First-principles data

formula & space group & system & functional & remark & result \\
\hline
3C-SiC & F$\bar{4}$3m, No. 216 & Ag-for-C substitution, charge +3, no free-carrier scattering & HSE06 (partly with r²SCAN force constants) + T-matrix and Boltzmann transport & the same calculation in r2SCAN missed its lab check on dopants that give free carriers; the defect's scattering is probably a little low; from a small supercell, whose images affect the defect strongly & defect concentration n$_{d}$ that lowers κ$_{L}$ by 10% at 300 K 1.1e+18 cm⁻³; defect concentration n$_{d}$ that lowers κ$_{L}$ by 50% at 300 K 3.8e+19 cm⁻³ \\
α-Al2O3 & R-3c & Mo on Al's site, neutral, 3 unpaired electrons, averaged over directions & PBEsol (partly with r²SCAN force constants) + T-matrix and Boltzmann transport & the same calculation in r2SCAN missed its lab check; leaves out scattering by the defect's spin or reorientation & defect concentration n$_{d}$ that lowers κ$_{L}$ by 10% at 300 K 3.2e+19 cm⁻³; defect concentration n$_{d}$ that lowers κ$_{L}$ by 50% at 300 K 5.8e+20 cm⁻³ \\
GaAs & - & Al-for-Ga substitution, neutral & HSE06 (partly with r²SCAN force constants) + T-matrix and Boltzmann transport & the same calculation in r2SCAN missed its lab check & defect concentration n$_{d}$ that lowers κ$_{L}$ by 10% at 300 K 6.7e+19 cm⁻³ \\
cubic C & Fd$\bar{3}$m, No. 227 & substitutional Ga, charge -1, no free-carrier scattering & HSE06 (partly with r²SCAN force constants) + T-matrix and Boltzmann transport & the same calculation in r2SCAN missed its lab check on dopants that give free carriers & defect concentration n$_{d}$ that lowers κ$_{L}$ by 10% at 300 K 1.3e+18 cm⁻³; defect concentration n$_{d}$ that lowers κ$_{L}$ by 50% at 300 K 2.1e+19 cm⁻³ \\